DFT results

* Ga(tBu)3 adsorbed on hydroxylated α-Al2O3(0001), with 15.3 bridging OH per nm², coverage 0.73 per nm², intact: r2SCAN+rVV10 surface preparation energy (distortion to the adsorption geometry) 0.05 eV, energy cost of distorting the adsorbate from its free geometry to its adsorbed geometry 0.09 eV, interaction energy of the strained adsorbate and surface in the distortion/interaction analysis -1.05 eV, change in nonlocal dispersion energy on adsorption -0.67 eV
* Mo(CO)5* → Mo(CO)4* + CO* on the Si-terminated (10-11) surface of hexagonal MoSi2: harmonic transition-state theory on optB88-vdW//rev-vdW-DF2 (remark: the same calculation in rev-vdW-DF2 missed its lab check on barriers) lg(k_rev/s⁻¹) at 300 °C, site-normalised, unit coverages 3.6
* the reaction CH3C(C)CHC(CH3)CH2O* + O* → CH3C(C)CHC(CH3)CHO* + OH* on Ru(0001): harmonic transition-state theory on rev-vdW-DF2 (remark: this method missed its lab check on barriers) log10 of the forward rate constant in site⁻¹ s⁻¹ at 200 °C and unit coverages -3.8, log10 of the forward rate constant in site⁻¹ s⁻¹ at 300 °C and unit coverages -0.8, log10 of the forward rate constant in site⁻¹ s⁻¹ at 400 °C and unit coverages 1.4, lg(k_rev/s⁻¹) at 300 °C, site-normalised, unit coverages 1.3
* the reaction SiH3N(CH3)2* → SiH2N(CH3)2* + H* on Si-terminated NbSi2(10-12): harmonic transition-state theory on r2SCAN+rVV10//rev-vdW-DF2 (remark: the same calculation in rev-vdW-DF2 missed its lab check on barriers; it probably has a faster way to split) log10 k_fwd (s⁻¹) at 200 °C 13.0, log10 k_fwd (s⁻¹) at 300 °C 13.1, log10 k_fwd (s⁻¹) at 400 °C 13.1, lg(k_rev/s⁻¹) at 300 °C, site-normalised, unit coverages 8.1, log10 of the reactive sticking probability at 300 °C 0.0
* restructured amorphous SiO2 bearing OH groups, of which 4.1 per nm² have been replaced with fluorine, reaction OH(surface) + HF(g) → F(surface) + H2O(g), 1.45 nm² cell: (RPA+rSE)@PBEsol//r2SCAN+rVV10 (remark: not checked against measurements; a rebuilt layer, which a real surface needn't reach; one patch of a glass that a learned potential made) coverage-averaged reaction energy, 0 → this coverage -0.35 eV
* perovskite SrTiO3 with 1 Ti replaced by Zr in a supercell of 4 formula units, (001) film at -2% biaxial strain, space group P4, pseudocubic axes a ≤ b: PBEsol on r2SCAN+rVV10 geometries (remark: not checked against measurements; for one orientation of the dopants) mean Born dynamical charge of strontium in the a direction 2.48 e, ⟨Z*_bb⟩ of Sr 2.48 e, average c-axis Born charge of strontium 2.65 e, mean Born dynamical charge of zirconium in the a direction 6.50 e, ⟨Z*_bb⟩ of Zr 6.50 e, average c-axis Born charge of zirconium 6.35 e
* LaPdCd2 intermetallic in Cmcm, r2SCAN structure, axes a < c < b: r2SCAN + SOC product of bulk resistivity and electron mean free path for current along a, with constant mean free path 14.2 ×10⁻¹⁶ Ω m², ρ₀λ product along b (constant mean free path approximation) 40.9 ×10⁻¹⁶ Ω m², ρ₀λ product along c (constant mean free path approximation) 26.4 ×10⁻¹⁶ Ω m², ρλ product (constant mean free path, from the direction-averaged conductivity) 22.6 ×10⁻¹⁶ Ω m²
* the aqueous cleavage of the Si-C bond of Si(CH3)3-CH3 (a cluster model of a low-k organosilicate) by OH⁻, 3 further explicit waters, etchant at 1 mol/L, direct path with no adduct: PBE0-D3(BJ)/SMD//B3LYP-D4 (remark: this method missed its lab check; B3LYP-D4 and ωB97M-V disagree, so the saddle may be misplaced) activation free energy at 25 °C (largest rise from the reactants or any earlier minimum) 182.9 kJ mol⁻¹, log10(k_Eyring/s⁻¹) per bond at 25 °C with 1 mol/L etchant -19.3
* a stack of amorphous Al2O3 between TaN(001) electrodes with 4.8 more O per nm², interface 1: LAK (remark: one small model of the interface; the same calculation in HSE06 failed its lab check on electron barriers) hole barrier height from the Fermi level to the oxide VBM 3.28 eV
* gaseous Zr(tBu)4: PBE0-D3(BJ) d(Zr-C), centre to ligand 2.256 Å, IAO atomic charge at the Zr centre 1.39 e, central-atom Zr charge from Bader charge analysis 2.12 e
* substitutional tellurium impurity at the Σ5 (310)[001] symmetric tilt grain boundary in face-centered cubic copper, one Te atom per 0.20 nm² of boundary, pulled along its normal at 0 K with the lateral lattice held, 40-site bicrystal 3.6 Å across at its narrowest with boundaries 12 Å apart: r2SCAN (remark: not checked against measurements; usually a few % past an instability) ideal tensile strength (maximum normal stress) 10.2 GPa
* interfacial Co in the Mo(110)/Ti-TiN(111) coincidence interface (Ti-terminated TiN), one solute atom per 0.98 nm², matched at 14:13 surface cells, rotated by 0.8°, TiN strained by 0.2% and -2.7%: PBEsol (remark: the same calculation in r2SCAN missed its lab check; an idealized interface, with no sites tried inside the TiN) Rice-Wang change in work of separation per solute atom, solute on the Mo fracture surface (negative if embrittling) -0.22 eV